Compound & Symmetry & System & Theory & Remark & Result \\
\hline
NbCo2Pb & Fm-3m & - & SCAN & - & total magnetic moment per atom 0.75 Bohr magnetons per atom \\
NaC₉H₇O₇ & P1̄, #2 & uniaxial strain ∥ [001]: -1% & DFT (r2SCAN) & doubtful & hole effective mass mh* harmonically averaged over directions 2.663 mₑ \\
SrPtO₃ & P6₃22, #182 & - & MACE-MPA-0 (machine-learned potential) & - & bulk modulus 84 GPa \\
PbMg5Se4Te2 & P3m1 & - & DD-RSH-CAM & - & calculated bandgap energy 2.38 eV \\
Y2CuGe6 & Amm2 & +2% uniaxial strain along [010], other dimensions held & PET-OMat-S (machine-learned potential) & - & strain energy 2.967 meV/atom; uniaxial stress σ (positive in tension) 2.367 GPa \\
Mg₂AgO₆Br & R3, #146 & - & DFT (r2SCAN) & doubtful: the cell's symmetry or starting geometry may have kept it from a lower structure & electronic density of states near the Fermi level (within about 0.2 eV) 0.901 states/eV per atom \\
InAlCl6 & C2 & - & HSE06+D3 & - & shortest Al–neighbor distance in the first coordination shell 2.326 Å; first-shell Al bond distance (max.) 2.333 Å \\
Sr₆In₂O & Fm3̄m, #225 & - & vdW-DF & - & V/N 34.8 Å^3/atom \\
InGaAlP₃ & P3m1, #156 & at the lattice parameters of InGaAlAs₃ & PBE0 & - & calculated lowest direct band-gap energy E_dir 1.982 eV \\
HgMg₂ZnTe₄ & Pmm2, #25 & - & hybrid DFT (HSE06) & - & ΔHf -0.73 eV atom⁻¹ \\
Zr₆FeIn₅ & Immm, #71 & - & hybrid DFT (HSE06) & - & calculated bandgap energy 0.00 eV \\
Ru₂RhNi₂Ga₅ & R3̄m, #166 & - & DFT (PBEsol) & - & V/N 12.9 Å^3/atom \\